Task: estimate the PBEsol on r2SCAN+rVV10 geometries result for a T-phase (P42/nmc) Hf₀.₅Zr₀.₅O₂ (101) film with 5 layers of metal ions and vacuum on both sides (Miller indices referred to a 3.6 × 3.6 × 5.2 Å cell, alternating Hf and Zr planes, 3 H₂O adsorbed per 45 Å² cell on each surface) (remark: the same calculation in r2SCAN+rVV10 missed its lab check; it may have no barrier to the lower form; only metastable).
Answer: γ_surf (mean of both faces, relative to the crystal and free H2O at 0 K) -0.06 J/m² and E_ads per H₂O on the clean slab (negative if exothermic) -1.199 eV